First-principles data

Task: estimate the PBEsol result for trigonal CSi$_2$ (No. 164) (uniaxial strain ε = +1.5% along [11$\bar{2}$0]).
Answer: N(E) within ~0.2 eV of E$_F$ 0.205 states/eV per atom, strain energy 1.409 meV per atom and uniaxial stress (+ tensile, − compressive) 2.744 GPa

Q: What does WC give for RuNi (R-3m) (-1% biaxial strain in the (0001) plane)?
A: The N(E) within ~0.2 eV of E$_F$ is 1.374 states/eV per atom.

Task: estimate the AM05 result for rhombohedral tantalum chromium carbide TaCrC$_2$ (No. 166).
Answer: total magnetic moment per atom 0.38 μB per atom

Q: What does PBE give for orthorhombic ordered Sc$_{0.25}$In$_{0.5}$Al$_{0.25}$N (No. 25)?
A: The volume is 11.6 Å³ per atom.